Calculated properties

formula	symmetry	method	V/N [Å3/atom]
RbHgPuTe3	No. 11	r2SCAN+rVV10	37.0